{"formula": "Mo2VReTe8", "sg": "Imm2, no. 44", "case": "under biaxial strain of -1% in the (010) plane", "xc": "DFT-HSE06", "calculated direct gap Eg,dir [eV]": 1.177}